Simulation summary

compound; space group; system; theory; result
BeB12H12; #15; -; DFT (r2SCAN); "shear modulus 7 GPa; Young's modulus 16 GPa"
MnSi2; #64; -; DFT (r2SCAN); "largest atomic moment 1.60 μB; magnetisation 0.01 T; size of the spin polarisation at Fermi level 4 %; lead of parallel spins over the best other order -63 meV per magnetic atom"
Cu3Au-type Pt3Sn; -; -; DFT (r2SCAN); "density 17.92 g/cm³; cohesive energy 5.47 eV/atom; states at Fermi level 0.303 per eV per atom"
PbGaF7; #74; -; r2SCAN+rVV10; formation energy -2.42 eV per atom
AlGeSbO6; P42nm; -; hybrid DFT (HSE06); "theoretical least direct gap 3.99 eV; theoretical band gap with spin-orbit coupling 3.99 eV"
Ba2Al3O6; #217; -; DFT (r2SCAN); electronic permittivity by r2SCAN 8.55
Ti8O15; #12; -; DFT (r2SCAN); "density 4.02 g/cm³; energy above competing phases 12 meV/atom; cohesive energy 6.77 eV/atom; states at Fermi level 0.14 per eV per atom"
CsAgZn12Al2; #150; -; r2SCAN+rVV10; formation energy 0.00 eV per atom
YTiNb2S6; #182; -; DFT (r2SCAN); formation energy -1.66 eV per atom
Zn2SiO4; R-3; (21-31) surface; DFT (r2SCAN); ionization potential 6.68 eV
BaSr4Te5; I4/mmm; (114) surface; r2SCAN+rVV10; surface energy 0.54 J/m²
BaV2O5(SeO3); #62; -; DFT (r2SCAN); formation energy -2.33 eV per atom
Li2SrBiI; #166; -; HSE06+D3; volume 28.3 Å³ per atom
Hf6Pd16AlSi6; #225; -; DFT (r2SCAN); volume 15.4 Å³ per atom
TaGe; P213; (201) surface; DFT (r2SCAN); work function 4.33 eV
RhBO3; #167; -; B3LYP; net magnetic moment 0.00 μB per atom